{"formula": "C23H22BrN3O3", "sg": "P1", "xc": "r2SCAN+rVV10", "volume [A^3/atom]": 9}
{"formula": "SrPt2ZnGa2", "sg": "P-3m1", "xc": "DFT (r2SCAN)", "CIE L*": 83, "CIELAB a* (+ red, − green)": -4, "CIELAB yellow-blue coordinate b*": 18, "C* (CIELAB color)": 18}
{"formula": "HoMg2Cu9", "sg": "P63/mmc", "xc": "DFT (r2SCAN)", "ħω_p (intraband, unscreened) [eV]": 4.65, "lowest bare plasma energy over all polarisations [eV]": 3.66, "ħω of the lowest plasmon [eV]": 10.10, "LSPR quality factor −ε′/ε″ (λ = 633 nm)": 1.6, "percentage of solar radiation absorbed by an opaque slab [%]": 22, "light transmittance τ_v of a 10 nm layer [%]": 38}
{"formula": "FePtCu₂", "sg": "Pmm2, orthorhombic", "xc": "DFT (r2SCAN)", "maximum spin moment within an atomic sphere [μB]": 3.22}